We ran PBEsol on Cs2Rb2CdP2 in R-3m and found that its lowest zone-center optical phonon frequency (negative if imaginary) is 33.18 cm⁻¹. We ran PET-OMat-S+D3(BJ) (machine-learned potential) on trigonal Mg2In2S2Se3 in P-3m1, no. 164 and found that its volume per atom is 24.2 Å³ per atom. We ran HSE06 on monoclinic FeIrRh3 in Cm, no. 8 (remark: not the ground state) and found that its net magnetization is 0.90 μB/atom. When TiBiS2 in P-6m2 (+5.4% shear strain between [11-20] and [0001]) is calculated with LDA, the lowest zone-center optical phonon frequency (negative if imaginary) is 42.25 cm⁻¹.